At the r²SCAN-D4//rev-vdW-DF2 level, solid SeOF2 (molecular crystal, space group Pca21, 4 formula units per primitive cell) (remark: the same calculation in rev-vdW-DF2 missed its lab check on differences between like compounds; melting and decomposition are ignored; the crystal's bond lengths may be wrong, to judge by measurements) shows a decimal logarithm of the saturated vapour pressure in Pa at -50 °C of -1.3, a decimal logarithm of the saturated vapour pressure in Pa at 0 °C of 1.6, a decimal logarithm of the saturated vapour pressure in Pa at 25 °C of 2.7, a decimal logarithm of the saturated vapour pressure in Pa at 50 °C of 3.6 and a T_subl at p_sat = 1 Torr of 285 K.
At the one-shot HSE06 on r²SCAN+rVV10 orbitals and geometries level, a free-standing (101) slab of polar orthorhombic (Pca21) Hf0.5Zr0.5O2 with 8 cation layers (3 HCl adsorbed for every 37 Å² of each face, alternately stacked Hf and Zr planes, polar direction parallel to c) (remark: not checked against measurements; it may have no barrier to the lower form; sensitive to the arrangement of H; only metastable; the k-mesh can miss a band edge) shows an electron affinity from the bulk CBM at the positive polar surface of 3.55 eV and an electron affinity χ of the negatively poled surface, referenced to the bulk conduction band minimum of 4.04 eV.
According to r²SCAN+rVV10, an F atom (in F4W; bonded to W, and to Zr of the surface; F-W 1.99 Å, F-surface Zr 2.26 Å) of the adsorbed product of the step WF5* → WF4* + F* (earlier: WF6 dissociates at its bond to F) on bare monoclinic ZrO2(-111) (coverage 0.75 per nm²) (remark: the product may have lower forms) has a vertical distance above the highest heavy atom of the adsorbate-free surface of 1.4 Å.
According to binary-encounter-Bethe (BEB) theory on G0W0 levels//ωB97X-D3(BJ), gaseous Hdmae (name: 2-dimethylaminoethanol) (remark: not checked against measurements) has an electron-impact ionisation rate coefficient for Maxwellian electrons at kT = 2 eV of 3.2e-16 m³/s, an electron-impact ionisation rate coefficient for Maxwellian electrons at kT = 3 eV of 2.6e-15 m³/s, an electron-impact ionisation rate coefficient for Maxwellian electrons at kT = 5 eV of 1.8e-14 m³/s and an electron-impact ionisation rate coefficient for Maxwellian electrons at kT = 10 eV of 1e-13 m³/s.
According to HSE06 ΔSCF on r²SCAN+rVV10 geometries, a Cl atom (in Cl2Ta; bonded to Ta) of the adsorbed product of the step O-H* + (O)2TaCl3* → (O)3TaCl2* + HCl (earlier: TaCl5 binds at O-H and loses Cl as HCl, then the grafted group loses Cl as HCl to another O-H) on amorphous SiO2 with a surface OH density of 4.1 nm⁻² (adsorption density 0.69 nm⁻²) (remark: not checked against measurements; one small patch, and a learned potential made the glass; the surface is metastable, as it has a lower form; the product may have lower forms) has a ΔBE Cl 2p3/2 vs. gaseous TaCl5 reference averaged over 5 Cl atoms bonded to Ta of -0.17 eV.
According to r2SCAN, a Ga atom (bonded to 4 O; 3.89 Å from the defect) at interstitial H (charge -1; as H on metal; nearest metals Ga at 1.5 Å, Ga at 2.5 Å, Ga at 2.8 Å, Ga at 3.0 Å and Ga at 3.2 Å) in amorphous Ga2O3 (a-Ga2O3) (remark: not checked against measurements; a learned potential made the glass; usually not the lowest form at this charge; includes a lasting rearrangement of the glass; without the cell's charged background, about 0.2 eV higher per unit of positive charge; with the core hole its sign may differ) has an initial-state Ga 1s core-level binding energy shift relative to the Ga average in the defect-free film of -0.13 eV and a ΔEB(Ga 1s, initial state) with respect to the same site in the defect-free cell of 0.10 eV.
At the CCSD(T)//ωB97X-D3(BJ) level, the gas-phase dissociative ionization e⁻ + AlMe2(NEt2) → AlMe2⁺ + NEt2 + 2 e⁻ (remark: not checked against measurements) shows a thermochemical onset at 0 K of 10.29 eV.
At the HISS level, an interstitial O2 molecule in a-InZnO with In:Zn = 1:2 (n-type limit with EF at the CBM, vs. O2 gas) (remark: a learned potential made the glass; not checked against measurements, and a related check on crystals missed; without dispersion) shows a standard deviation of the formation energy across sites adjacent to voids in charge state 0 of 0.63 eV.
According to DD-PBE0 on HSE06 geometries, Co_Ti in anatase (titanium(IV) oxide) (charge +1, spin 1, about Cs symmetry, nucleus: Ti with 6 O at 1.93 to 1.97 Å, 3.72 Å from the atom with the most spin) (remark: not checked against measurements; a lower, rearranged state exists) has a nuclear quadrupole coupling constant CQ of ⁴⁷Ti of 10.7 MHz.
According to r2SCAN, Mn diffusion in fcc Ir (bulk) (remark: this method missed its lab check) has a substitutional manganese energy relative to the most stable manganese state there of 0.00 eV and a relative stability of the Mn_Ir–V_Ir pair (energy above the most stable Mn state there) of 1.63 eV.
At the rev-vdW-DF2 level, the elementary reaction MoOCl4(ads) + SiI3(ads) → MoOCl3(ads) + SiClI3(ads) on Si-terminated hex-MoSi2(10-11) (remark: this method puts whole depositions too far uphill; the surface itself rearranges; an adsorbate has partly split) shows a reaction energy relative to isolated adsorbed species, without coadsorbate interactions of 0.62 eV.
At the r2SCAN level, the 4H polytype of SiC (P6₃mc) with sulfur substituted for 2.78% of its carbon atoms (1.3×10²¹ dopants per cm³) (periodic array of neutral dopants, site beside 4 Si (hexagonal), at the undoped r2SCAN lattice, lowest competing form, site symmetry 3m) (remark: not checked against measurements) shows an energy relative to the preferred form with site symmetry m of 0.21 eV, a ⟨dNN⟩ around S of 2.191 Å, a shortest bond length around S of 2.186 Å, a longest bond distance from S to its first coordination shell of 2.193 Å and a shift of S away from its nominal lattice site of 0.02 Å.
According to HSE06, Vac_O–Ba_Hf in monoclinic hafnium(IV) oxide (P21/c) (charge +1, spin 1/2, on the O site with 3 Hf at a mean 2.08 Å, about C1 symmetry, nucleus: O with 2 Hf at 2.07 to 2.25 Å, 1 O at 2.31 Å and 1 Ba at 2.42 Å, with the most spin) (remark: this charge is never the stable one) has a ¹⁷O A-tensor eigenvalue of smallest magnitude of 49.1 MHz, a ¹⁷O HFC principal value Aii (second largest in magnitude) of 49.4 MHz, a ¹⁷O principal hyperfine coupling constant (largest in magnitude) of -275 MHz and a core spin-polarisation contribution to A_iso(¹⁷O) of 92.4 MHz.
According to r2SCAN, Si-site Ta at the (113) twin boundary in the C54 phase of TiSi2 (boundary solute density of one atom per 0.72 nm², a, b and c assigned from shortest to longest axis) (remark: not checked against measurements; the fracture surfaces are metastable) has a change in Griffith work of interfacial separation per solute atom (Rice-Wang, negative if embrittling), solute at the energetically preferred site on either fracture surface of -0.20 eV, a ΔW_sep (solute at its lowest-energy fracture-surface site) of -0.04 J/m² and a fracture-surface segregation energy, lowest over the sites of both surfaces, relative to substitutional solute in bulk TiSi2 (negative = attractive) of -2.22 eV.
At the r²SCAN+rVV10 level, a loss peak (mostly the umbrella of CH3 bonded to Ge) in the infrared difference spectrum (after less before, reacting groups only, field normal to the surface, 20 cm-1 line width) of the step CH3* + H* → CH4(g) (at two bonded surface atoms (Ge-CH3 and Ge-H)) on otherwise H-covered Si(110) (1.3 nm² cell) (remark: the product may have lower forms) shows a harm. freq. of 1230 cm-1.
According to r²SCAN+rVV10, the band of the antisymmetric La-O stretch of O bonded to Hf and three La (one mode per cell) at the reacting site after the step O-H* + O-HfCl3* → (O)2HfCl2* + HCl (earlier: HfCl4 binds at O-H and loses Cl as HCl) on La2O3(0001) (hexagonal, hydroxylated, 10.0 OH/nm²) (supercell cross-section 1.2 nm²) (remark: one of several forms of this termination; the product may have lower forms) has an average length of the stretching bonds of 2.439 Å, a Cartesian IFC between the bonded atoms in the bond direction of 2.2 eV/Å² and a relative contribution of the named vibration to the band of 50 %.
At the r²SCAN+rVV10 level, a Zr atom (in C9H17N2Zr; bonded to 2 N and 5 C, and to 2 N of the surface) of the adsorbed product of the step N-H* + ZrCp(NMe2)3 → N-Zr(C5H5)(NMe2)2* + HNMe2 on AlN(10-10), with one NH2 on each top Al and one H on each top N (coverage 1.08 per nm²) (remark: the product may have lower forms) shows a min. Zr-N bond distance of 2.11 Å, a maximum bond distance r_max(Zr–N) of 2.18 Å, a min. Zr-C bond distance of 2.53 Å, a maximum bond distance r_max(Zr–C) of 2.62 Å, a shortest Zr–N bond length to the surface of 2.10 Å and a longest adsorbate–surface Zr–N bond of 2.53 Å.
At the r2SCAN level, an extra Ca atom in phosphosilicate glass with one P to eight Si (charge +2, mean over cells' lowest sites) (remark: the glass is a bond-switching model) shows a Bader charge of Ca of 1.72 e and a total magnetic moment of 0.0 Bohr magnetons.
At the rev-vdW-DF2 level, the Si2Cl6* → 2 SiCl3* reaction on silicon-terminated Mo3Si(110) carrying a 3.0 nm⁻² CO precoverage (cell cross-section 1.35 nm^2) (remark: DFT didn't follow the whole path) shows a stretched Si–Si distance of the dissociating bond in the transition state of 3.03 Å, a ν_imag of the transition state (magnitude, slab frozen) of 53 cm-1, a net Bader charge of the adsorbate at the transition state of -1.00 e and an E_ZPE(TS) − E_ZPE(IS) of -0.07 eV.
According to HSE06 on r²SCAN geometries, a Ga atom (bonded to 4 O at 1.83 to 1.88 Å) (the highest in coupling of 3 such) in amorphous Ga-Zn mixed oxide with a molar Ga-to-Zn ratio of 1:1 (pristine, quenched model 6) (remark: such values missed their lab check; a learned potential made the glass) has a ⁷¹Ga quadrupolar coupling constant C_Q of 11.3 MHz.
At the HSE06 on r²SCAN geometries level, an O atom (bonded to 1 In, 1 Ga and 1 Zn; to 1 In, 1 Ga and 2 Zn without the defect; 2.11 Å from the defect) at an O vacancy (charge +2; the missing O was bonded to 2 In, 1 Ga and 1 Zn; nearest metals Ga at 2.1 Å, In at 2.3 Å, Zn at 2.6 Å, In at 3.1 Å and Zn at 3.3 Å) in a-InGaZnO (In:Ga:Zn = 1:2:1) (remark: such values missed their lab check; a learned potential made the glass) shows a ¹⁷O NMR quadrupolar coupling parameter C_Q of 4.37 MHz.
According to r2SCAN, an O atom (bonded to 1 In and 3 Ga at 1.97 to 2.28 Å) in amorphous In-Ga oxide (In:Ga = 1:1) (defect-free, quenched sample 6) (remark: such values missed their lab check; a learned potential made the glass) has a ¹⁷O NMR quadrupolar coupling parameter C_Q of 3.73 MHz and a quadrupolar asymmetry parameter ηQ of 0.28.
According to r²SCAN+rVV10, a bilayer of α-In2Se3-type Ga2Te3 (fourfold side up) on α-In2Se3-type Ga2Te3 (fourfold side down) midway between AbBcA BcAaB and AbBcA CaBbC stacking (bottom-up stacking notation, uppercase anions) (remark: not checked against measurements; a layer's own planes slip at some shifts, so it may keep its form only by symmetry) has a relative stacking energy, referenced to AbBcA BcAaB of 18.65 meV per unit cell and an interlayer distance between facing atomic planes of 3.414 Å.
At the HSE06 on r²SCAN geometries level, a Ga atom (bonded to 4 O; 3.69 Å from the defect) at interstitial H (charge -1; as a hydroxyl; nearest metals Ga at 2.5 Å, Ga at 2.8 Å, Ga at 2.8 Å, Ga at 2.8 Å and Zn at 3.2 Å) in amorphous Ga-Zn mixed oxide with a molar Ga-to-Zn ratio of 5:1 (remark: such values missed their lab check; a learned potential made the glass; metals trap two of the electrons) shows a ⁷¹Ga quadrupolar coupling constant C_Q of 27.3 MHz.
At the PBEsol at r²SCAN's lattice level, C on P's site next to O on P's site in zinc-blende InP (F-43m) (charge 0, Cs symmetry, local vibrational mode: the highest of 6, mainly a stretch of In-C) (remark: the structure may be metastable in r2SCAN) shows a harmonic vibrational frequency (64-site supercell, single k-point) of 559 cm-1.
At the HSE06 level, a defect pair of a vanadium-for-Si substitution and a B-for-Si substitution in 4H-carborundum (4H polytype, charge -1, spin 1/2, on the hexagonal site of Si and the quasi-cubic site of Si, about C1 symmetry, nucleus: Si with 4 C at 1.88 to 1.90 Å, 3.01 Å from the atom with the most spin) (remark: the isotropic part lacks core polarization) shows an isotropic HFCC of ²⁹Si of -22.0 MHz and an anisotropic ²⁹Si hyperfine constant b (A∥ = a + 2b) of -1.16 MHz.
According to optB88-vdW on rev-vdW-DF2 geometries, an ordered monolayer of the amine C8H19N (R-NH2 → RNH2*, R = octyl) on bare rutile SnO2(110) (3.11 molecules per nm², 2 per cell) (remark: this kind of calculation missed its lab check; sensitive to the slab's thickness; such changes were mostly too negative) has a change in work function after coating, taken as the vacuum-level step with band bending neglected of -2.46 eV.
At the PBEsol level, randomly distributed substitutional Mg on Rh sites in cubic elemental rhodium (Fm-3m) (N_defects/N_sites = 12.0/100) shows a typical Mg–Mg nearest-neighbor distance of 2.80 Å, a typical separation of Mg from its nearest Rh neighbour of 2.66 Å and a typical Rh–Rh nearest-neighbor distance of 2.64 Å.
At the LAK on r²SCAN geometries level, a Zn atom (neighbours O at 1.92, 1.95 and 2.16 Å; H at 1.58 Å; nearest metal Ga at 2.84 Å; 1.58 Å from the defect) at an O vacancy holding one H (charge -1; as H on metal; the missing O was bonded to 2 Ga and 1 Zn; nearest metals Ga at 1.5 Å, Ga at 1.5 Å, Zn at 2.0 Å, Zn at 3.8 Å and In at 3.8 Å) in amorphous InGaZnO4 (a-InGaZnO4) (remark: such values missed their lab check; a learned potential made the glass; metals trap two of the electrons, and in HSE06 such forms are almost never as stable as charge +1) shows a C_Q(⁶⁷Zn) of 35.4 MHz and a quadrupolar asymmetry parameter ηQ of 0.41.
At the transition-state theory on r²SCAN+rVV10 level, the etch step (*Ge)Si(OH)3 + H2O(g) → *GeH + Si(OH)4(g) (H2O breaking the last Si-Ge back bond) on Ge(111) with a monolayer of H (one on each outermost Ge atom) (supercell cross-section 1.25 nm²) (remark: this method missed its lab check on barriers) shows a log10 of the rate of passage through the TS in s⁻¹ per free site from the gas-phase reactant at 1 Torr and 25 °C of -9.9, a log10 of the rate of passage through the TS in s⁻¹ per free site from the gas-phase reactant at 1 Torr and 250 °C of -4.9, a log10 of the rate of passage through the TS in s⁻¹ per free site from the gas-phase reactant at 1 Torr and 600 °C of -2.1, a log10 of the forward rate constant (s⁻¹) at 25 °C, starting from the adsorbed reactant of -7.1, a log10 of the forward rate constant (s⁻¹) at 250 °C, starting from the adsorbed reactant of 1.1 and a log10 of the forward rate constant (s⁻¹) at 600 °C, starting from the adsorbed reactant of 5.5.
At the r²SCAN+rVV10 on rev-vdW-DF2 geometries level, an ordered monolayer of the alcohol C4H10O (R-OH → RO* + H*, R = butyl, H* on a surface anion) on bare tetragonal SrTiO3(001), TiO2-ended (remark: not checked against measurements; a small difference, which magnifies errors; at one density or more, protons moved, so the layer isn't quite the equation's product) shows a ΔE_rxn per additional molecule for a coverage change from 3.30 to 4.95 nm⁻² (exothermic if negative) of -1.4 eV.
According to LC-ωPBE-D3(BJ)/SMD//B3LYP-D4, the aqueous cleavage of the Si-N bond of Si(NHSiH3)(NH2)2-NHSiH3 (a cluster model of silicon nitride) by F⁻ with NH4⁺ (3 further explicit waters, etchant at 1 mol/L, its parts already together, associative path) (remark: this method missed its lab check; probably overstates the barrier, as another protonated group would leave first; ωB97M-V's Si-N barriers are far below those from measured etch rates) has a Gibbs energy of activation at 25 °C taken as the largest increase from the reactants or any preceding minimum on or off the reaction path of 50.6 kJ/mol and a log₁₀(k_TST/s⁻¹) per bond (25 °C, [preassociated etchant] = 1 M) of 3.9.